DFT results

K<sub>2</sub>AcNpSe<sub>4</sub> (space group P2/m)
functional: r2SCAN+rVV10
average electron effective mass: 0.61 m₀